First-principles data

Task: estimate the r2SCAN+rVV10 result for a loss peak (mostly the O-H stretch of OH bonded to Hf; the higher in wavenumber of 2 such) in the infrared difference spectrum (after less before, reacting groups only, field normal to the surface, 20 cm-1 line width) of the step Hf-O-H* + GaMe3 → Hf-O-GaMe2* + CH4 (earlier: HfCl4 binds at O-H and loses Cl as HCl, then H2O replaces the grafted group's Cl with OH, releasing HCl (three times)) on α-cristobalite SiO2(101) surface with 4.9 single silanol groups per nm² (cell covering 1.6 square nanometres) (remark: such values missed their lab check in r2SCAN+rVV10; the product may have lower forms).
Answer: harmonic wavenumber 3928 cm-1